Simulation summary

compound  symmetry  functional  dominant Raman mode frequency [1/cm]  % of total integrated Raman intensity in the dominant peak  Raman efficiency dS/dΩ of the most intense line [×10⁻⁹ per cm per sr]  spectrally integrated Raman efficiency (all bands) [×10⁻⁹ per cm per sr]  average electronic dielectric constant
LiPN2  I-42d  r2SCAN  600  83  200  240  3.99